Simulation summary

| formula | space group | theory | volume per atom [Å^3/atom] |
|---|---|---|---|
| Mn2Na3SbS6 | #12 | DFT (r2SCAN) | 20.0 |
| AlAgSc2 | #225 | DFT (r2SCAN) | 20.0 |
| Al2InSc3 | #123 | DFT (r2SCAN) | 20.3 |
| TaTi2ZrN4 | #10 | DFT (r2SCAN) | 10.4 |
| MgSrRbBr5 | #15 | r2SCAN+rVV10 | 37.3 |
| IrCoLa2 | #38 | DFT (r2SCAN) | 24.3 |
| AlPtRhSc | #216 | DFT (r2SCAN) | 15.4 |
| BiEu2SrNa3Sb2 | #38 | r2SCAN+rVV10 | 31.0 |
| Sc4RhIn | F-43m | DFT (r2SCAN) | 21.7 |
| C10H11N3O2 | #2 | r2SCAN+rVV10 | 9.2 |
| UTh2Sr3N6 | #12 | DFT (r2SCAN) | 17.5 |
| PaHICl | #160 | r2SCAN+rVV10 | 24.0 |
| NaCl-type neptunium monosulfide | - | DFT (r2SCAN) | 22.7 |
| Ti5Au6Al | Immm | DFT (r2SCAN) | 16.9 |
| Ni2LiTeO6 | #146 | r2SCAN+U | 10.2 |
| Ag2SiTe3 | P21/c | r2SCAN+rVV10 | 28.7 |
| SnIrY2 | #11 | DFT (r2SCAN) | 25.0 |
| PaCs2I6 | #225 | r2SCAN+rVV10 | 46.5 |
| PtMgCuO4 | #74 | DFT (r2SCAN) | 11.2 |
| RuNi2Zr3 | #123 | DFT (r2SCAN) | 16.7 |
| Na6HfF12 | P-1 | DFT (r2SCAN) | 13.9 |
| CaTeSe2 | #123 | r2SCAN+rVV10 | 26.7 |
| Ga2ZnAg4 | #71 | DFT (r2SCAN) | 16.9 |
| SnInCo | #70 | DFT (r2SCAN) | 18.3 |
| Ti6CBr12 | #2 | r2SCAN+U+rVV10 | 24.4 |
| Sn4Ni15Mg | #123 | DFT (r2SCAN) | 12.4 |
| Er4Po3S4 | #12 | r2SCAN+rVV10 | 27.3 |
| SnSc3Na3Se8 | #166 | r2SCAN+rVV10 | 24.1 |
| CoBiSe | #31 | DFT (r2SCAN) | 20.0 |
| C14H11N3O5 | #2 | r2SCAN+rVV10 | 10.1 |
| In9Ru4Y11 | #65 | DFT (r2SCAN) | 24.1 |
| AuTi4C2P | #187 | DFT (r2SCAN) | 13.2 |